Simulation summary

Formula & Space group & System & Method & Result \\
\hline
LuTiN2 (lutetium titanium nitride) & P4/mmm & (110) surface, 4.5 Å thick film & DFT (PBEsol) & nearest-neighbor distance averaged over all atoms 2.089 Å; separation of the film's two opposite outermost atomic planes 2.422 Å; minimum distance between any two atoms 1.950 Å \\
anti-NiAs-type NbN & - & (10-10) surface, 10.2 Å thick film & DFT (PBEsol) & nearest-neighbor distance averaged over all atoms 2.150 Å; separation of the film's two opposite outermost atomic planes 9.010 Å; minimum distance between any two atoms 2.115 Å \\
Cu-Zn compound Cu5Zn & P-3m1 & (10-10) surface, 6.6 Å thick film & DFT (PBEsol) & nearest-neighbor distance averaged over all atoms 2.470 Å; separation of the film's two opposite outermost atomic planes 5.606 Å; minimum distance between any two atoms 2.439 Å \\
rock salt TiC & - & (001) surface, 8.7 Å thick film & DFT (PBE) & nearest-neighbor distance averaged over all atoms 2.122 Å; separation of the film's two opposite outermost atomic planes 6.582 Å; minimum distance between any two atoms 2.085 Å \\
orthorhombic NiGe & Pnma & (100) surface, 8.0 Å thick film & DFT (PBEsol) & nearest-neighbor distance averaged over all atoms 2.346 Å; separation of the film's two opposite outermost atomic planes 7.178 Å; minimum distance between any two atoms 2.309 Å \\
ordered Hf0.5Zr0.5Si & - & (100) slab, approximately 11 Å thick, indexed in the ordered unit cell, with Nb on the outermost Zr sites & DFT (PBE) & nearest-neighbor distance averaged over all atoms 2.617 Å; thickness between the outermost atoms 9.035 Å; distance from a substituted site to the nearest host atom in the film 2.572 Å \\
Hf2ZrTiN4 & C2/m & (010) surface, 7.9 Å film & r2SCAN meta-GGA & nearest-neighbor distance averaged over all atoms 2.106 Å; separation of the film's two opposite outermost atomic planes 6.583 Å; minimum distance between any two atoms 1.986 Å \\
WMoSe4 & C2/m & sheet, 3 layers & r²SCAN+D3(BJ) & nearest-neighbor distance averaged over all atoms 2.527 Å; thickness between the outermost atoms 16.39 Å; average layer-to-layer distance 6.533 Å \\
HfTaNbC3 (hafnium tantalum niobium carbide) & Imm2 & (100) surface, 9.5 Å thick film & r2SCAN meta-GGA & nearest-neighbor distance averaged over all atoms 2.160 Å; separation of the film's two opposite outermost atomic planes 7.973 Å; minimum distance between any two atoms 2.072 Å \\
Ti3CN2 & P-3m1 & (10-10) surface, 7.8 Å thick film & DFT (PBEsol) & nearest-neighbor distance averaged over all atoms 1.971 Å; separation of the film's two opposite outermost atomic planes 6.542 Å; minimum distance between any two atoms 1.884 Å \\
TiTaO4 & I41md & (110) surface, 4.7 Å film & DFT (PBEsol) & nearest-neighbor distance averaged over all atoms 1.890 Å; separation of the film's two opposite outermost atomic planes 4.593 Å; minimum distance between any two atoms 1.875 Å \\
ordered Zr0.5Ti0.5Si & P2_1/m & (010) surface, 7.3 Å thick film & DFT-LDA & nearest-neighbor distance averaged over all atoms 2.475 Å; separation of the film's two opposite outermost atomic planes 5.663 Å; minimum distance between any two atoms 2.355 Å \\
WMoGe2Si2 & Amm2 & (010) surface, 9.3 Å film & DFT (PBE) & nearest-neighbor distance averaged over all atoms 2.557 Å; separation of the film's two opposite outermost atomic planes 7.444 Å; minimum distance between any two atoms 2.531 Å \\
TaSe2 (tantalum selenide) & P6_3/mmc & two-dimensional structure, 3-layer slab & PBE+D3(BJ) & nearest-neighbor distance averaged over all atoms 2.596 Å; thickness between the outermost atoms 16.08 Å; average layer-to-layer distance 6.354 Å \\
FeB2 (iron boride) & Pnma & (100) surface, 11.9 Å thick film & r2SCAN meta-GGA & nearest-neighbor distance averaged over all atoms 1.804 Å; separation of the film's two opposite outermost atomic planes 10.75 Å; minimum distance between any two atoms 1.651 Å \\
Ge3C & P63mc & (10-10) surface, 15.6 Å film & DFT (PBEsol) & nearest-neighbor distance averaged over all atoms 2.113 Å; separation of the film's two opposite outermost atomic planes 14.10 Å; minimum distance between any two atoms 1.857 Å \\
InGaAlSb3 (indium gallium aluminum antimonide) & Imm2 & (010) surface, 4.4 Å thick film & DFT (PBEsol) & nearest-neighbor distance averaged over all atoms 2.650 Å; separation of the film's two opposite outermost atomic planes 3.648 Å; minimum distance between any two atoms 2.604 Å \\
rock salt SrS & - & (110) surface, 12.8 Å thick film & DFT (PBE) & nearest-neighbor distance averaged over all atoms 2.936 Å; separation of the film's two opposite outermost atomic planes 10.64 Å; minimum distance between any two atoms 2.890 Å \\
TiSiGe & C2/m & (100) surface, 20.6 Å thick film & DFT (PBEsol) & nearest-neighbor distance averaged over all atoms 2.525 Å; separation of the film's two opposite outermost atomic planes 18.94 Å; minimum distance between any two atoms 2.415 Å \\
CdCuSe2 (cadmium copper selenide) & R3m & (11-20) surface, 6.0 Å thick film & DFT (PBEsol) & nearest-neighbor distance averaged over all atoms 2.389 Å; separation of the film's two opposite outermost atomic planes 4.789 Å; minimum distance between any two atoms 2.299 Å \\
ordered W0.5Mo0.5N & P3m1 & (11-20) surface, 4.4 Å thick film & DFT (PBEsol) & nearest-neighbor distance averaged over all atoms 1.954 Å; separation of the film's two opposite outermost atomic planes 3.163 Å; minimum distance between any two atoms 1.909 Å \\
TlAlPAs & P3m1 & (11-20) surface, 8.2 Å thick film & DFT (PBEsol) & nearest-neighbor distance averaged over all atoms 2.428 Å; separation of the film's two opposite outermost atomic planes 6.775 Å; minimum distance between any two atoms 2.319 Å \\
ordered Zr0.5Ti0.5O2 & P2_12_12 & (010) surface, 10.3 Å thick film & DFT (PBE) & nearest-neighbor distance averaged over all atoms 1.905 Å; separation of the film's two opposite outermost atomic planes 9.411 Å; minimum distance between any two atoms 1.822 Å \\
HfZr2CN2 & I4mm & (110) surface, 6.9 Å thick film & DFT (PBE) & nearest-neighbor distance averaged over all atoms 2.233 Å; separation of the film's two opposite outermost atomic planes 4.801 Å; minimum distance between any two atoms 2.153 Å \\